1. orthorhombic In5Sb in Cmmm, orthorhombic: r2SCAN meta-GGA width of the energy range where the principal components of Re ε differ in sign 0.00 eV, average interband ε₂ between 800 and 2500 nm 72
2. tetragonal Nb6RhPd in I4/mmm, tetragonal: r2SCAN meta-GGA width of the energy range where the principal components of Re ε differ in sign 0.00 eV, average interband ε₂ between 800 and 2500 nm 64
3. orthorhombic ordered In0.5Ga3.5Sn in Cmmm, orthorhombic: r2SCAN meta-GGA width of the energy range where the principal components of Re ε differ in sign 0.00 eV, average interband ε₂ between 800 and 2500 nm 93
4. orthorhombic Ca2ScIn3 in Cmmm, orthorhombic: r2SCAN meta-GGA width of the energy range where the principal components of Re ε differ in sign 0.00 eV, average interband ε₂ between 800 and 2500 nm 23
5. tetragonal La2PdAu4Ga3 in P-4m2, tetragonal: r2SCAN meta-GGA width of the energy range where the principal components of Re ε differ in sign 0.00 eV, average interband ε₂ between 800 and 2500 nm 38
6. hexagonal La7Ir3 in P6_3mc, hexagonal: r2SCAN meta-GGA width of the energy range where the principal components of Re ε differ in sign 0.00 eV, average interband ε₂ between 800 and 2500 nm 47
7. tetragonal Zr5Fe3 in P4/mmm, tetragonal: r2SCAN meta-GGA width of the energy range where the principal components of Re ε differ in sign 0.00 eV, average interband ε₂ between 800 and 2500 nm 40
8. rhombohedral LaMgAg4Al2 in R-3m, rhombohedral: r2SCAN meta-GGA width of the energy range where the principal components of Re ε differ in sign 0.00 eV, average interband ε₂ between 800 and 2500 nm 40
9. tetragonal ScZr2Ti2 in P4/mbm, tetragonal: r2SCAN meta-GGA width of the energy range where the principal components of Re ε differ in sign 0.00 eV, average interband ε₂ between 800 and 2500 nm 36
10. Ca3Mg2Au3 in P63/mcm: r2SCAN meta-GGA width of the energy range where the principal components of Re ε differ in sign 0.00 eV, average interband ε₂ between 800 and 2500 nm 35
11. monoclinic La4Pt2Ag5 in P2/m, monoclinic: r2SCAN meta-GGA width of the energy range where the principal components of Re ε differ in sign 0.00 eV, average interband ε₂ between 800 and 2500 nm 37
12. monoclinic PtAuZn6 in C2/m, monoclinic: r2SCAN meta-GGA width of the energy range where the principal components of Re ε differ in sign 0.00 eV, average interband ε₂ between 800 and 2500 nm 41
13. rhombohedral CaY2Ir9 in R-3m, rhombohedral: r2SCAN meta-GGA width of the energy range where the principal components of Re ε differ in sign 0.00 eV, average interband ε₂ between 800 and 2500 nm 57
14. tetragonal Ni7GeSb2 in I4/mmm, tetragonal: r2SCAN meta-GGA width of the energy range where the principal components of Re ε differ in sign 0.00 eV, average interband ε₂ between 800 and 2500 nm 62
15. rhombohedral Sc4Cu2AuAl in R-3m, rhombohedral: r2SCAN meta-GGA width of the energy range where the principal components of Re ε differ in sign 0.00 eV, average interband ε₂ between 800 and 2500 nm 26
16. orthorhombic CuHfSnS4 in Imma, orthorhombic: r2SCAN meta-GGA width of the energy range where the principal components of Re ε differ in sign 0.09 eV, average interband ε₂ between 800 and 2500 nm 2.3
17. rhombohedral In2Sn in R-3m, rhombohedral: r2SCAN meta-GGA width of the energy range where the principal components of Re ε differ in sign 0.00 eV, average interband ε₂ between 800 and 2500 nm 63
18. tetragonal ScPd5Al4 in P4/mmm, tetragonal: r2SCAN meta-GGA width of the energy range where the principal components of Re ε differ in sign 0.00 eV, average interband ε₂ between 800 and 2500 nm 25
19. orthorhombic Zr2Cu5Zn5 in Pmmm, orthorhombic: r2SCAN meta-GGA width of the energy range where the principal components of Re ε differ in sign 0.00 eV, average interband ε₂ between 800 and 2500 nm 43
20. Ca2Au3Zn4In in P-4m2: r2SCAN meta-GGA width of the energy range where the principal components of Re ε differ in sign 0.00 eV, average interband ε₂ between 800 and 2500 nm 37
21. orthorhombic Y2AgSe in Cmcm, orthorhombic: r2SCAN meta-GGA width of the energy range where the principal components of Re ε differ in sign 0.00 eV, average interband ε₂ between 800 and 2500 nm 32
22. hexagonal Ti4ZnSnC2 in P-6m2, hexagonal: r2SCAN meta-GGA width of the energy range where the principal components of Re ε differ in sign 0.02 eV, average interband ε₂ between 800 and 2500 nm 37
23. orthorhombic CaAg2Ge in Cmc2_1, orthorhombic: r2SCAN meta-GGA width of the energy range where the principal components of Re ε differ in sign 0.00 eV, average interband ε₂ between 800 and 2500 nm 19
24. monoclinic ordered Ta0.4Nb0.6 in C2/m, monoclinic: r2SCAN meta-GGA width of the energy range where the principal components of Re ε differ in sign 0.00 eV, average interband ε₂ between 800 and 2500 nm 22